Computed values

crystal, symmetry, system, functional, remark, result
LaSr4, R-3m, -, PBEsol, -, formation energy from the elements 0.12 eV per atom
MgNb2O6, C2/m, -, HSE06, doubtful, CBM effective mass 1.59 m0
TiMoSi2C4, P3m1, under 4 GPa pressure, PET-OMAD-S (machine-learned potential), without LO-TO splitting, highest-frequency Γ mode without LO–TO splitting 797 cm⁻¹
Na2YBiTe3Se, Pm, -, PBEsol, -, εs 22.2
Zr2ZnAl, Cmmm, -, PBEsol, -, formation energy from the elements -0.37 eV per atom
SrCaAg2Ga2, P-3m1, -, WC, -, formation energy from the elements -0.40 eV per atom
NbOFBr2, C2, -, rVV10, without LO-TO splitting, highest-frequency Γ mode without LO–TO splitting 628 cm⁻¹
CdHfN2, P3m1, -, r²SCAN+rVV10, -, CBM effective mass 0.23 m0
FrLuSe2, R-3m, biaxially strained by -0.8% in the (10-10) plane, r2SCAN, -, ΔE vs. the undeformed cell 1.109 meV atom⁻¹; mean in-plane stress σ∥ (positive = tensile) -0.710 GPa
In2S2Se, Cc, -, HISS+SOC, -, bulk elastic modulus 22 GPa
ScSbCr2O6, R3, -, PBEsol, not the ground state; doubtful: two programs disagree under PBEsol, max. atomic spin moment ms 2.501 Bohr magnetons
AgIn2, Fm-3m, lattice fixed to that of CuIn2, LDA, -, density of states within about 0.2 eV of the Fermi energy 0.297 states/eV per atom; average vF 13.29 10⁵ m/s
MoSi2-type Cr2Al, -, -, mBEEF, -, density of states within about 0.2 eV of the Fermi energy 0.685 states/eV per atom; average vF 3.418 10⁵ m/s
Ag4SrPbO4, C2, -, PBEsol, -, shear sound speed (polycrystalline) 1.242 km/s; Debye characteristic temperature from elastic data 161.1 K
TiNiCo5, P4/mmm, -, r2SCAN, doubtful; without LO-TO splitting, highest-frequency Γ mode without LO–TO splitting 299 cm⁻¹
KRbTiF4Cl2, Cm, -, r²SCAN+D3(BJ)-ATM, -, εs 7.3